Simulation summary

Within rVV10, tetragonal GaSbSe4 (No. 112) is found to have a lowest optical phonon at the zone centre (negative if imaginary) of 31.98 cm⁻¹.
Within MACE-MPA-0 (machine-learned potential), tetragonal Ag4Cl3Br (No. 121) is found to have an energy of formation of -0.5 eV per atom.
monoclinic Zn2TeSe (No. 8) (+0.8% equibiaxial strain in (001)) was studied in DFT-HSE06, where its calculated band gap equals 2.1 eV. In experiments on unstrained ZnSe0.5Te0.5 (alloy, F-43m), the band gap is 2.12 eV.
tetragonal LuCuIn3 (No. 107) was studied in WC, where its energy of formation equals -0.1 eV per atom.
orthorhombic K3F2Br (No. 71) was studied in SG4, where its mean electron mass equals 0.47 electron masses.
Within DFT-PBEsol, orthorhombic Zr3B4 (No. 71) (using the Nb3B4 cell parameters) (remark: without LO-TO splitting) is found to have a top optical phonon of 851 cm⁻¹.
TiPdGe (P-62m) was studied in r²SCAN+rVV10, where its energy of formation equals -0.7 eV per atom.
tetragonal RbKMg2Sb2 (No. 99) was studied in MACE-MPA-0 (machine-learned potential), where its energy of formation equals -0.6 eV per atom.